Formula  Space group  Case  Method  Remark  Surface energy γ [J m⁻²]
rhombohedral Pt₃Co (112̄0) surface  R3̄m  thickness t = 4.1 Å  optB88-vdW  doubtful: it includes the strain energy of another functional's geometry  2.37
monoclinic CoIr₂Ru (010) surface  Cm  thickness t = 4.0 Å  DFT (PBEsol)  -  3.33
tetragonal MoNb₄ (110) surface  I4/m  thickness t = 15.4 Å  DFT (PBEsol)  -  2.67
trigonal Ni₂Co₇ (101̄0) surface  P3̄1m  thickness t = 11.0 Å  DFT (r2SCAN)  -  2.60
rhombohedral AuK₂Cs₃As₂ (112̄0) surface  R3̄m  thickness t = 14.9 Å  PET-MAD-S 1.6 (machine-learned potential)  -  0.34
tetragonal AlPt₂Mg (110) surface  P4/mmm  thickness t = 10.2 Å  DFT (LDA)  doubtful: it includes the strain energy of another functional's geometry  1.72
MgPbSnSe3  P3m1  (11-20) surface, 6.2 Å film  hybrid DFT (HSE06)  -  0.43
monoclinic Cd₅S₂SeTe₂ (010) surface  Cm  thickness t = 4.3 Å  hybrid DFT (HSE06)  -  0.22
tetragonal Au₃Ni₄ (100) surface  I4/mmm  thickness t = 5.5 Å  PET-OMat-S (machine-learned potential)  -  1.25
cubic Ga₂Nb₃C (001) surface  P4₁32  thickness t = 5.3 Å  PET-OMAD-S (machine-learned potential)  -  2.45
orthorhombic Pt₂MoSi₂Ge (010) surface  Pmc2₁  thickness t = 9.3 Å  hybrid DFT (HSE06)  doubtful: it includes the strain energy of another functional's geometry  2.71
rhombohedral Ni₂Ru₅ (112̄0) surface  R3̄m  thickness t = 4.0 Å  DFT (r2SCAN)  -  2.76